Calculated properties

- InAtBr (Cm): r²SCAN shifted to the HSE06 gap with spin–orbit coupling theoretical offset of the absorption onset above the band gap 0.32 eV, E$_{onset}$ (direct absorption, α = 10/μm) 2.73 eV, α at 589 nm (direct transitions only) 0.00 per μm, theoretical maximum power conversion efficiency of a 0.5 μm thick solar cell from direct absorption 7.9 %
- Cs$_{3}$Sn$_{2}$I$_{2}$Br$_{5}$ (I4/mmm): r²SCAN+rVV10 shifted to the HSE06 gap theoretical offset of the absorption onset above the band gap 0.00 eV, E$_{onset}$ (direct absorption, α = 10/μm) 2.07 eV, α at 589 nm (direct transitions only) 11 per μm, theoretical maximum power conversion efficiency of a 0.5 μm thick solar cell from direct absorption 33.2 %
- AgCuAl$_{2}$Te$_{4}$ (I-42m): r²SCAN+rVV10 shifted to the HSE06 gap theoretical offset of the absorption onset above the band gap 0.13 eV, E$_{onset}$ (direct absorption, α = 10/μm) 2.61 eV, α at 589 nm (direct transitions only) 3.6 per μm, theoretical maximum power conversion efficiency of a 0.5 μm thick solar cell from direct absorption 27.0 %
- C$_{18}$H$_{14}$N$_{2}$ (P2$_{1}$): r²SCAN+rVV10 shifted to the HSE06 gap theoretical offset of the absorption onset above the band gap 0.02 eV, E$_{onset}$ (direct absorption, α = 10/μm) 3.16 eV, α at 589 nm (direct transitions only) 0.00 per μm, theoretical maximum power conversion efficiency of a 0.5 μm thick solar cell from direct absorption 3.0 %
- CsBeCrS$_{3}$ (Cmcm): r²SCAN shifted to the HSE06 gap theoretical offset of the absorption onset above the band gap 0.04 eV, E$_{onset}$ (direct absorption, α = 10/μm) 2.54 eV, α at 589 nm (direct transitions only) 0.00 per μm, theoretical maximum power conversion efficiency of a 0.5 μm thick solar cell from direct absorption 13.3 %
- SrNiN$_{3}$ (C2/m): r²SCAN shifted to the HSE06 gap theoretical offset of the absorption onset above the band gap 0.46 eV, E$_{onset}$ (direct absorption, α = 10/μm) 2.24 eV, α at 589 nm (direct transitions only) 1.8 per μm, theoretical maximum power conversion efficiency of a 0.5 μm thick solar cell from direct absorption 18.1 %
- Ba6Co5O15 (P1): r²SCAN+U shifted to the HSE06 gap theoretical offset of the absorption onset above the band gap 0.20 eV, E$_{onset}$ (direct absorption, α = 10/μm) 2.83 eV, α at 589 nm (direct transitions only) 0.00 per μm, theoretical maximum power conversion efficiency of a 0.5 μm thick solar cell from direct absorption 8.6 %
- RbTl$_{2}$PaCl$_{8}$ (P2/m): r²SCAN+rVV10 shifted to the HSE06 gap theoretical offset of the absorption onset above the band gap 0.30 eV, E$_{onset}$ (direct absorption, α = 10/μm) 3.16 eV, α at 589 nm (direct transitions only) 0.00 per μm, theoretical maximum power conversion efficiency of a 0.5 μm thick solar cell from direct absorption 7.6 %
- Tl$_{2}$Np$_{3}$SnS$_{8}$ (R3m): r²SCAN+rVV10 shifted to the HSE06 gap theoretical offset of the absorption onset above the band gap 0.15 eV, E$_{onset}$ (direct absorption, α = 10/μm) 2.41 eV, α at 589 nm (direct transitions only) 5.1 per μm, theoretical maximum power conversion efficiency of a 0.5 μm thick solar cell from direct absorption 24.4 %
- Ca2GaMoO6 (P21/c): r²SCAN+U shifted to the HSE06 gap theoretical offset of the absorption onset above the band gap 0.13 eV, E$_{onset}$ (direct absorption, α = 10/μm) 2.21 eV, α at 589 nm (direct transitions only) 6.3 per μm, theoretical maximum power conversion efficiency of a 0.5 μm thick solar cell from direct absorption 15.7 %
- Ag2CdGeS4 (Pmn21): r²SCAN shifted to the HSE06 gap theoretical offset of the absorption onset above the band gap 0.18 eV, E$_{onset}$ (direct absorption, α = 10/μm) 3.27 eV, α at 589 nm (direct transitions only) 2.4 per μm, theoretical maximum power conversion efficiency of a 0.5 μm thick solar cell from direct absorption 23.0 %
- Cs$_{2}$UNp$_{2}$S$_{6}$ (C2/m): r²SCAN+rVV10 shifted to the HSE06 gap theoretical offset of the absorption onset above the band gap 0.27 eV, E$_{onset}$ (direct absorption, α = 10/μm) 1.87 eV, α at 589 nm (direct transitions only) 23 per μm, theoretical maximum power conversion efficiency of a 0.5 μm thick solar cell from direct absorption 22.7 %